According to LDA, Ga2NP (P-6m2) (remark: doubtful) has an electronic DOS in a window of about ±0.2 eV centered on the Fermi energy of 0.065 states/eV per atom. At the PBEsol level, TaW3C2N2 (Pmm2) (+2% isotropic strain within the (001) plane) shows a longest N bond length in the first coordination shell of 2.242 angstrom and a lattice strain perpendicular to the (001) planes of -1.027 %. At the HSE06@PBE level, Cd3STe2 (Cm) (+2.4% isotropic strain within the (001) plane) shows a calculated minimum direct energy gap of 0.807 eV. At the optB88-vdW level, α-W2C (P-3m1) (+1.6% biaxial strain in the (0001) plane) shows an electronic DOS in a window of about ±0.2 eV centered on the Fermi energy of 0.473 states/eV per atom, a mean magnitude of the group velocity on the Fermi surface of 6.680 10⁵ m/s, a strain energy per atom of 8.172 meV per atom and an average of the two in-plane principal stresses (tension taken as positive) of 6.514 GPa. At the SevenNet-0 (machine-learned potential) level, Ta3V7Ge6 (P-62m) (+3% isotropic strain within the (10-10) plane) shows a volume of 15 Å³/atom. According to PBE, Ca2TiSiO6 (Fm-3m) (+2.4% uniaxial strain along [001], other dimensions held) has a strain energy per atom of 5.450 meV per atom and a uniaxial stress (tension positive) of 7.115 GPa. At the LDA level, Mg2CdZnS4 (I-42m) shows a calculated minimum direct energy gap of 2.115 eV. At the PBE level, Cs6NiCdO2 (P-6m2) (-0.5% isotropic strain within the (10-10) plane) shows a c of 7.257 angstrom, a density ρ of 3.751 g cm⁻³, an average distance from each atom to its closest neighbor of 3.117 angstrom, a shortest Cs nearest-neighbour distance of 2.839 angstrom, a longest Cs bond length in the first coordination shell of 2.867 angstrom and a lattice strain perpendicular to the (10-10) planes of 0.356 %.